## H_i near the a-HfO2/1L-WS2 interface, 6.0 Å inside a-HfO2 from interface 1, coordinated by 1 O (q = +1) or 2 Hf (q = -1)
r2SCAN+rVV10 results
remark: one site in one model; shallow levels aren't counted; its depth differs with its charge
stable charge across the gap of monolayer WS2: 1 e